According to r2SCAN, yttrium hafnium rhodium boride (Y2HfRh5B2) in P4/mbm, No. 127 has a Re(ε) at 633 nm of 2.1 and an absorptive part ε2 of the complex permittivity for 633 nm light of 15. According to r2SCAN, intermetallic Sr3Pt2Ga4 in C2/m, No. 12 has an absorption cross section per particle volume (C_abs/V) for a small sphere immersed in water, 400 to 700 nm of 30 μm²/μm³ and an absorption cross section per particle volume (C_abs/V) for a small sphere immersed in water, 700 to 1350 nm of 8.9 μm²/μm³. At the r2SCAN+rVV10 level, LaFeP in P4/nmm shows an average Bader charge of La of 1.12 e, an average Bader charge of Fe of 0.12 e and an average Bader charge of P of -1.24 e. At the r2SCAN level, strontium nickel phosphide (Sr3Ni4P4) in Immm, No. 71 shows an ε″ (interband, 0.5 eV) of 36, an ε″ (interband, 0.75 eV) of 24, an ε″ (interband, 1 eV) of 17, an ε″ (interband, 1.25 eV) of 14, an ε″ (interband, 1.5 eV) of 12 and an ε″ (interband, 2 eV) of 9.3.